GAM run on Sc4PdNi2Cu [R-3m, #166], +1% biaxial strain in the (10-10) plane finished: electronic DOS in a window of about ±0.2 eV centered on the Fermi energy = 0.762 states/eV per atom, total energy per atom referenced to zero strain = 1.514 meV per atom, average in-plane stress (σ_xx + σ_yy)/2 (tensile > 0) = 1.616 GPa